Calculated properties

When initially bare InP(110), after adsorbing 1.4 I per nm² (1.47 nm² cell) is calculated with r2SCAN+rVV10, the number of broken back bonds in the cell is 0.